r2SCAN predicts that Al5B2N7 (space group R3m) has a lattice constant a of 2.961 Å and a lattice constant c of 50.66 Å. r2SCAN gives Au substituting for Pd in Sc4RhPd2In (space group R-3m) (1 in 8) a lattice constant a of 4.738 Å, a lattice constant c of 23.15 Å, a mean distance from the doped site to its 14 nearest neighbours of 3.122 Å and a change in volume per atom of 0.454 %. r2SCAN gives RuWO₅ (space group Amm2) a lattice constant a of 3.730 Å, a lattice constant b of 3.907 Å and a lattice constant c of 12.33 Å. r2SCAN gives Au₈CuSn₂ (space group Immm) a lattice constant a of 4.263 Å, a lattice constant b of 7.603 Å and a lattice constant c of 12.87 Å. r2SCAN gives an Al-for-Ga substitution in Ca₃Mg₂Ga (space group C2/m) (site fraction 1/6) a lattice constant a of 5.396 Å, a lattice constant b of 16.31 Å, a lattice constant c of 7.800 Å, a mean distance from the doped site to its 14 nearest neighbours of 3.526 Å and a change in volume per atom of 0.396 %. r2SCAN gives a Ta-for-In substitution in φ-AgIn₂ (space group I4/mcm) (site fraction 1/16) a lattice constant a of 6.853 Å, a lattice constant c of 5.632 Å, a mean distance from the doped site to its 15 nearest neighbours of 3.285 Å and a change in volume per atom of -2.053 %. r2SCAN gives Sr₂IrCoSi₂ (space group P4̄m2) a lattice constant a of 3.996 Å and a lattice constant c of 8.976 Å. r2SCAN gives Ta2Nb5Co6 (space group R-3m) a lattice constant a of 4.934 Å, a lattice constant c of 26.07 Å, a density of 10.70 g/cm³, a mean distance to the nearest neighbour of 2.542 Å and a shortest distance between two atoms of 2.410 Å. r2SCAN predicts that a Sc-for-Ti substitution in Ba₂SnTiO₆ (space group Fm3̄m) (site fraction 1/4) has a lattice constant a of 8.184 Å, a mean distance from the doped site to its 6 nearest neighbours of 2.085 Å and a change in volume per atom of 1.943 %. r2SCAN gives Co₇Pd₃ (space group P6̄m2) a lattice constant a of 2.600 Å and a lattice constant c of 20.78 Å. r2SCAN gives Y substituting for Ca (site 3 of 5) in SrCa11 (space group P4/mmm) (1 in 22) a lattice constant a of 5.619 Å, a lattice constant c of 16.62 Å, a mean distance from the doped site to its 12 nearest neighbours of 3.888 Å and a change in volume per atom of -1.268 %. r2SCAN predicts that Sb substituting for Ta in AlB2-type TaB2 (space group P6/mmm) (6.25% Sb) has a lattice constant a of 3.094 Å, a lattice constant c of 3.365 Å, a mean distance from the doped site to its 12 nearest neighbours of 2.496 Å and a change in volume per atom of 2.006 %.